According to DFT-r2SCAN, C at the Mo(110)/β-Si3N4(0001) coincidence interface (preferred site, area per solute 1.05 nm², surface cell ratio 15:2, relative rotation 19.5°, residual Si3N4 strain 3.6% / 1.5%) (remark: an idealized interface, with no sites tried inside the Si3N4) has a d_min(C-Mo) at the C solute of 1.96 angstrom, a q_Bader of the C solute of -1.41 e and a Voronoi atomic volume of segregated C of 10.7 Å³.
At the DFT-r2SCAN level, the bcc Mo Σ11 (332)[1-10] symmetric tilt grain boundary containing C (energetically preferred site, 0.93 nm² of boundary area per solute atom) shows a d_min(C-Mo) at the C solute of 2.07 angstrom, a q_Bader of the C solute of -1.53 e and a Voronoi atomic volume of segregated C of 9.9 Å³.